{"formula": "NV (charge state −1, cap = 2 × Ge, back = C) in zinc-blende SiC with strain components (−2%, −2%, −0.5%)", "xc": "ΔSCF r²SCAN with transition dipole from the orbitals", "spontaneous emission lifetime [ns]": 42.8}